Simulation summary

MgZr4Cu (space group P4/mmm); PET-OMat-S (machine-learned potential); mean atomic volume: 21 Å^3/atom
ordered Mg0.5Zn0.5S (space group P-4m2); DFT (PBEsol); mean atomic volume: 21 Å^3/atom
Be2Zn3CdSe3STe2 (space group P1); DFT (PBEsol); CBM effective mass: 0.14 m_0
Nb3N (space group P-6m2); DFT (r2SCAN); lowest optical phonon frequency at Γ (imaginary shown as negative): -62.18 cm^-1
InCsBr2 (space group C2/c); DFT (r2SCAN); mean atomic volume: 42 Å^3/atom
In3HfN4 (space group Pm-3m); DFT (PBEsol); longitudinal wave speed cL in a polycrystal: 5.382 km s⁻¹; S-wave velocity of the polycrystalline material: 2.685 km s⁻¹; Debye temperature from elastic wave velocities: 385.1 K
ordered HgGe0.5Si0.5As2 (space group I-4), +2% strain along [001], no Poisson relaxation; hybrid DFT (HSE06); E_strained − E_unstrained: 2.920 meV per atom; uniaxial stress (+ tensile, − compressive): 1.751 GPa
PbZn4S3Se2 (space group C2/m); hybrid DFT (HSE06); theoretical smallest valence-to-conduction band gap at the same k-point: 1.225 eV
NbHfSi2O7 (space group C2); DFT (PBEsol); DOS near EF (about ±0.4 eV): 0.308 states/eV per atom
ordered In0.5Ga0.5P0.25As0.75 (space group P3m1), external pressure of 4 GPa; PET-MAD-S 1.6 (machine-learned potential) (remark: without LO-TO splitting); highest Γ-point phonon frequency: 346 cm^-1
InGa2B2As5 (space group R3m), at 6 GPa; hybrid DFT (HSE06); theoretical Eg: 0.3 eV
copper germanium selenide (space group Imm2), cell parameters taken from Cu2GeS3; DFT (LDA); DOS near EF (about ±0.2 eV): 0.092 states/eV per atom